Computed values

crystal & space group & case & theory & result \\
\hline
orthorhombic InAlAsSb & Pmm2 & +1.2% uniaxial strain along [010] & DFT (r2SCAN) & energy relative to the unstrained cell 1.042 meV/atom; uniaxial stress, positive in tension 0.964 GPa \\
monoclinic Zn5S3Te2 & C2 & -1.5% uniaxial strain along [010] & DFT (r2SCAN) & energy relative to the unstrained cell 0.829 meV/atom; uniaxial stress, positive in tension -0.763 GPa \\
orthorhombic Y2ScInN4 & Cmmm & -3% uniaxial strain along [010] & SevenNet-l3i5 (machine-learned potential) & energy relative to the unstrained cell 7.924 meV/atom; uniaxial stress, positive in tension -6.521 GPa \\
rock-salt BaO & - & +4.5% shear strain between [001] and [110] & PET-OMat-S (machine-learned potential) & energy relative to the unstrained cell 5.071 meV/atom; shear stress 1.642 GPa \\
rhombohedral SrCO3 & R3m & +2% uniaxial strain along [1-100], other dimensions held & DFT (r2SCAN) & energy relative to the unstrained cell 2.376 meV/atom; uniaxial stress, positive in tension 2.881 GPa \\
Ga2Te5 & I4/m & +0.75% uniaxial strain along [100] & DFT (LDA) & energy relative to the unstrained cell 0.252 meV/atom; uniaxial stress, positive in tension 0.358 GPa \\
LiYCl4 & C2/m & +2% uniaxial strain along [010], other dimensions held & PET-OMat-S+D3(BJ) (machine-learned potential) & energy relative to the unstrained cell 1.748 meV/atom; uniaxial stress, positive in tension 1.115 GPa \\
hcp Ag & P63/mmc & -1% biaxial strain in the (11-20) plane & EAM (force field) & energy relative to the unstrained cell 1.662 meV/atom; mean in-plane stress, positive in tension -1.543 GPa \\